Computed values

With PBEsol+DMFT, we obtain for MnFe5Ni2 in P4/mmm, No. 123 a largest paramagnetic-state d-shell local moment at long times of 2.759 μ_B and a largest instantaneous d-shell moment m_inst of 3.188 μ_B.
Calculations on TiW3C2N2 in P3m1, No. 156 with OFR2 yield an electronic density of states near the Fermi level (within about 0.2 eV) of 0.315 states/eV per atom, a spin polarization near the Fermi level of -13.19 % and a maximum site-projected spin moment of 0.497 μ_B.
With HSE06, we obtain for AgBiSiSe4 in I-4, No. 82 an atomic volume of 28.1 A^3/atom.
With GW (G0W0 from PBE), we obtain for S in P3221 (at 1.5 GPa) a theoretical lowest direct band-gap energy E_dir of 3.335 eV.
With GGA-PBEsol, we obtain for LuBi3Mo4N12 in C2 an average electron effective mass of 1.36 m₀.
With GGA-PBEsol, we obtain for InB4PSb4 in I-4, No. 82 a min. optical phonon freq. at Γ (imag. as negative) of 86.35 cm-1.
With GGA-PBEsol, we obtain for Rh7Ge in Pmm2, No. 25 a formation energy of -0.10 eV per atom.
With GGA-PBEsol, we obtain for Ta2Zr2S6TeSe in Cm a formation energy of -1.20 eV per atom.
With BEEF-vdW, we obtain for TaAu2 in Immm, No. 71 a formation energy of 0.04 eV per atom.
With LDA, we obtain for SnCl2O3S2 in P3121, No. 152 (remark: doubtful: it relaxed to a cell whose proportions differ from the given one's by over 8%) a formation energy of -1.09 eV per atom.
With r²SCAN+D3(BJ), we obtain for HfTiVSe6 in Cm, No. 8 (-1.5% [010] uniaxial strain) a magnetic moment per atom of 0.15 μB per atom.
Calculations on CeMnNiGe2 in I-4m2, No. 119 with r²SCAN (remark: doubtful: the average over energy may be far from the value at the Fermi level itself, and can even change the other way) yield an electronic density of states near the Fermi level (within about 0.2 eV) of 1.129 states/eV per atom and a spin polarization near the Fermi level of 63.10 %.
Calculations on TaAgGa2 in P4/mmm, No. 123 (fixed TaCuGa2 cell) with HSE06 yield a theoretical bandgap energy of 0.00 eV.
With r²SCAN, we obtain for CuPtCo2O4 in P2/m, No. 10 an optical reflectivity at a wavelength of 589 nm of 40.31 %, an index of refraction at 589 nm of 3.072 and an index of refraction at 193 nm of 1.628.
With r²SCAN, we obtain for W3Ti2Si2C7 in R3m, No. 160 (-2% [0001] uniaxial strain) a mean transverse normal strain of 0.684 %.
Calculations on Mg3Sn3Se2Te4 in C2/m, No. 12 with HSE06 yield a theoretical lowest direct band-gap energy E_dir of 0.744 eV.